## a free-standing (100) film of 6 cation layers cut from polar orthorhombic (Pca21) Hf0.5Zr0.5O2, polar axis c, Hf and Zr in alternate planes, 1×2 cell, bare, doped with 1 Zn for Hf and 1 O vacancy per 51 Å² cell, dopants in the outermost cation layer at the face with the lower vacuum level before doping
r2SCAN+rVV10 results
remark: not checked against measurements
average effective coordination number of Zn: 3.4
average Zn bond length: 1.926 Å
mean net atomic charge of Zn from Bader analysis: 1.27 e
smallest separation between zinc and a vacant oxygen site: 2.73 Å
average change in bond vectors far from the dopants: 0.02 Å